We ran DFT (r2SCAN) on Y2MgCu2 (Cmmm) and found that its elastic constant C11 is 76.4 GPa, its elastic constant C12 is 56.7 GPa, its elastic constant C13 is 59.0 GPa, its elastic constant C22 is 96.4 GPa, its elastic constant C23 is 31.5 GPa and its elastic constant C33 is 76.0 GPa.
When Ca5Zn2Bi (I4/mcm) is calculated with DFT (r2SCAN), the shear modulus is 14.5 GPa, the Young's modulus E is 37.7 GPa, the Poisson's ratio is 0.30, the mass density is 3.72 g/cm^3, the K is 31.2 GPa and the A^U is 2.0.